Within GGA-PBEsol, NiZnO<sub>2</sub> (space group C2/m) (remark: not the ground state) is found to have a ρ<sub>calc</sub> of 6.942 g/cm^3, a nearest-neighbor distance averaged over all atoms of 2.095 Å, a lattice parameter a of 5.162 Å, a b-axis lattice constant of 2.986 Å, a c of 5.142 Å and a β (conventional cell) of 109.6 degrees. Within PBE+D3(BJ), TaS<sub>2</sub> (space group C2/m) is found to have a ρ<sub>calc</sub> of 7.324 g/cm^3, a nearest-neighbor distance averaged over all atoms of 2.465 Å, a lattice parameter a of 5.764 Å, a b-axis lattice constant of 3.330 Å, a c of 5.790 Å and a β (conventional cell) of 90.06 degrees. In the lab, TaS2 (hexagonal) shows a density of 6.86 g/cm³ (298 K). Within GGA-PBEsol, SnPbC<sub>2</sub> (space group P-4m2) is found to have a ρ<sub>calc</sub> of 8.557 g/cm^3, a nearest-neighbor distance averaged over all atoms of 2.206 Å, a lattice parameter a of 3.634 Å, a c of 5.143 Å and a ⟨d⟩ from the Sn site to its 4 NNs of 2.185 Å. Within r²SCAN, CrZr<sub>2</sub>HfN<sub>4</sub> (space group C2/m) is found to have a ρ<sub>calc</sub> of 8.679 g/cm^3, a nearest-neighbor distance averaged over all atoms of 2.186 Å, a lattice parameter a of 10.57 Å, a b-axis lattice constant of 3.162 Å, a c of 5.445 Å and a β (conventional cell) of 99.62 degrees. As<sub>2</sub>S<sub>2</sub>Te (space group I4<sub>1</sub>md) was studied in GGA-PBE, where its ρ<sub>calc</sub> equals 3.740 g/cm^3, its nearest-neighbor distance averaged over all atoms equals 2.318 Å, its lattice parameter a equals 8.171 Å, its c equals 9.086 Å and its ⟨d⟩ from the As site to its 4 NNs equals 2.604 Å. Within GGA-PBEsol, Ir<sub>2</sub>WTa (space group P4/mmm) is found to have a ρ<sub>calc</sub> of 20.50 g/cm^3, a nearest-neighbor distance averaged over all atoms of 2.751 Å, a lattice parameter a of 2.793 Å, a c of 7.778 Å and a ⟨d⟩ from the W site to its 12 NNs of 2.756 Å. Within r²SCAN, LiHgCl3 (space group Pm-3m) is found to have a ρ<sub>calc</sub> of 3.604 g/cm^3, a nearest-neighbor distance averaged over all atoms of 2.842 Å, a lattice parameter a of 5.249 Å and a ⟨d⟩ from the Li site to its 12 NNs of 3.712 Å. Within r²SCAN, Ag<sub>3</sub>Li (space group I4/mmm) is found to have a ρ<sub>calc</sub> of 8.292 g/cm^3, a nearest-neighbor distance averaged over all atoms of 2.853 Å, a lattice parameter a of 4.035 Å, a c of 8.131 Å and a ⟨d⟩ from the Ag site to its 12 NNs of 2.860 Å. Sr2BiVO6 (space group P4/mmm) was studied in GGA-PBEsol (remark: not the ground state), where its ρ<sub>calc</sub> equals 6.331 g/cm^3, its nearest-neighbor distance averaged over all atoms equals 2.119 Å, its lattice parameter a equals 4.142 Å, its c equals 8.118 Å and its ⟨d⟩ from the Bi site to its 6 NNs equals 2.133 Å. FePt2Ni2 (space group Imm2) was studied in GGA-PBEsol, where its ρ<sub>calc</sub> equals 14.77 g/cm^3, its nearest-neighbor distance averaged over all atoms equals 2.466 Å, its lattice parameter a equals 2.647 Å, its b-axis lattice constant equals 3.606 Å, its c equals 13.27 Å and its ⟨d⟩ from the Fe site to its 12 NNs equals 2.599 Å. Within GGA-PBEsol, SrO<sub>2</sub> (space group I4/mmm) is found to have a ρ<sub>calc</sub> of 4.825 g/cm^3, a nearest-neighbor distance averaged over all atoms of 1.850 Å, a lattice parameter a of 3.523 Å, a c of 6.633 Å and a ⟨d⟩ from the Sr site to its 10 NNs of 2.594 Å. Measurements on SrO2 (I4/mmm) find a density of 4.78 g/cm³ (tetragonal, 298 K) and a = 3.567, c = 6.616 Å (tetragonal CaC2 type). Within GGA-PBEsol, Pt2DySi2 (space group #129) is found to have a ρ<sub>calc</sub> of 11.92 g/cm^3, a nearest-neighbor distance averaged over all atoms of 2.553 Å, a lattice parameter a of 4.168 Å and a ⟨d⟩ from the Dy site to its 18 NNs of 3.249 Å. TiNbSi<sub>2</sub> (space group Cmmm) was studied in GGA-PBE, where its ρ<sub>calc</sub> equals 5.324 g/cm^3, its nearest-neighbor distance averaged over all atoms equals 2.583 Å, its lattice parameter a equals 3.581 Å, its b-axis lattice constant equals 4.547 Å, its c equals 7.546 Å and its ⟨d⟩ from the Nb site to its 12 NNs equals 2.839 Å. Co<sub>4</sub>CdCaO<sub>8</sub> (space group F-43m) (under biaxial strain of +1% in the (001) plane) was studied in GGA-PBE, where its ρ<sub>calc</sub> equals 5.623 g/cm^3, its nearest-neighbor distance averaged over all atoms equals 1.973 Å, its smallest first-neighbour distance of cobalt equals 1.935 Å, its maximum first-shell bond length around cobalt equals 1.969 Å and its out-of-plane strain normal to (001) equals -1.585 %. Within GGA-PBE, beta-Si<sub>3</sub>N<sub>4</sub> is found to have a ρ<sub>calc</sub> of 3.104 g/cm^3, a nearest-neighbor distance averaged over all atoms of 1.750 Å, a lattice parameter a of 7.686 Å, a c of 2.934 Å and a minimum Si–neighbor distance d<sub>min</sub> of 1.748 Å. When Si3N4 (P63/m) is measured, the density is 3200 kg/m³ (β) and a = 7.606 Å (β). PtTe (space group Fm-3m) was studied in PBE+D3(BJ), where its ρ<sub>calc</sub> equals 12.85 g/cm^3, its nearest-neighbor distance averaged over all atoms equals 2.753 Å, its lattice parameter a equals 5.505 Å and its minimum Pt–neighbor distance d<sub>min</sub> equals 2.753 Å. BeCd<sub>2</sub>MgTe<sub>4</sub> (space group Cm) was studied in GGA-PBE, where its ρ<sub>calc</sub> equals 4.973 g/cm^3, its nearest-neighbor distance averaged over all atoms equals 2.653 Å, its lattice parameter a equals 14.88 Å, its b-axis lattice constant equals 4.460 Å, its c equals 7.838 Å and its β (conventional cell) equals 99.39 degrees. Within GGA-PBEsol, Cr<sub>2</sub>Cs<sub>4</sub>S<sub>5</sub> (space group Cm) is found to have a ρ<sub>calc</sub> of 3.109 g/cm^3, a nearest-neighbor distance averaged over all atoms of 2.629 Å, a lattice parameter a of 11.73 Å, a b-axis lattice constant of 7.882 Å, a c of 9.573 Å and a β (conventional cell) of 106.3 degrees. Within rev-vdW-DF2, WHfS2Se2 (space group P3m1) is found to have a ρ<sub>calc</sub> of 7.590 g/cm^3, a nearest-neighbor distance averaged over all atoms of 2.525 Å, a lattice parameter a of 3.487 Å, a c of 12.14 Å and a ⟨d⟩ from the Hf site to its 6 NNs of 2.574 Å. Within GGA-PBEsol, Al<sub>2</sub>InScN<sub>4</sub> (space group Imma) (Imma-type order, 62% pairs of dissimilar atoms) is found to have a ρ<sub>calc</sub> of 5.492 g/cm^3, a nearest-neighbor distance averaged over all atoms of 2.120 Å, a lattice parameter a of 6.117 Å, a b-axis lattice constant of 8.681 Å and a c of 6.145 Å. Ir<sub>2</sub>Mn<sub>5</sub>Zn (space group Amm2) was studied in GGA-PBE (remark: doubtful), where its ρ<sub>calc</sub> equals 11.74 g/cm^3, its nearest-neighbor distance averaged over all atoms equals 2.578 Å, its lattice parameter a equals 4.247 Å, its b-axis lattice constant equals 5.224 Å, its c equals 9.239 Å and its ⟨d⟩ from the Zn site to its 12 NNs equals 2.635 Å. Within GGA-PBE, Fe2Co3Ni3 (space group P-4m2) is found to have a ρ<sub>calc</sub> of 8.674 g/cm^3, a nearest-neighbor distance averaged over all atoms of 2.490 Å, a lattice parameter a of 3.565 Å, a c of 6.997 Å and a ⟨d⟩ from the Co site to its 12 NNs of 2.505 Å. Ru2BSb (space group P21) was studied in GGA-PBE, where its ρ<sub>calc</sub> equals 9.060 g/cm^3, its nearest-neighbor distance averaged over all atoms equals 2.263 Å, its lattice parameter a equals 4.297 Å, its b-axis lattice constant equals 5.088 Å, its c equals 5.612 Å and its β (conventional cell) equals 90.73 degrees. Within GGA-PBEsol, cubic ZnSe is found to have a ρ<sub>calc</sub> of 5.370 g/cm^3, a nearest-neighbor distance averaged over all atoms of 2.438 Å, a lattice parameter a of 5.631 Å and a ⟨d⟩ from the Se site to its 4 NNs of 2.438 Å. Measurements on it find a density of 5.26 g/cm³ (300 K) and a = 5.669 Å (300 K).